At the SCAN+rVV10 level, Sc6Te3S2 [No. 5] shows a formation energy of -1.37 eV/atom.

According to r2SCAN+SOC, a neutral vacant In site (Va_In) (next to 6 In, 7 La and 1 Y) in La-Y-In compound La5YIn6 [No. 12] (24-atom cell, from the pure elements) (remark: doubtful: it includes the strain energy of another functional's geometry) has a formation energy of 1.64 eV.

According to LDA, a (100)-oriented surface of Ru-Co compound Ru2Co3 [No. 12] (3.6 Å film) has a net magnetic moment of 1.32 μB/atom.

At the r2SCAN+SOC level, Lu substituting for Sc (Lu_Sc) in lanthanum scandium germanide La3Sc2Ge3 [No. 193] (1 in 8) shows a density of states within about 0.4 eV of the Fermi level of 0.964 states/eV per atom.